Calculated properties

## orthorhombic LaFe (#63)
MACE-MPA-0 (machine-learned potential) results
cell volume per atom: 24.1 Å^3/atom

## chalcopyrite CuGaS2 (I-42d)
PET-MAD-S 1.6+D3(BJ) (machine-learned potential) results
elastic constant C44: 46.97 GPa
Poisson's ratio ν_H in the Hill approximation: 0.324
speed of sound (longitudinal, polycrystalline): 5.317 km s⁻¹
aggregate shear-wave velocity V_S: 2.715 km s⁻¹
Debye temperature from elastic constants: 343.5 K
experimental value: Debye temperature 356 K (single crystal)

## Ta2VS2Se4 (P3m1)
r2SCAN+rVV10 results
remark: doubtful: the cells may be in different spin or electronic states, so their differences needn't come from the stated change
D(E) averaged from about 0.2 eV below to about 0.2 eV above E_F: 0.569 states/eV per atom
spin polarization ratio near the Fermi energy: 10.90 %

## monoclinic Pd₈Sn₃ (#12), under uniaxial strain of +4.5% in the [100] direction
HSE06 results
E_strained − E_unstrained: 3.623 meV per atom
axial stress under uniaxial loading (tensile positive): 1.991 GPa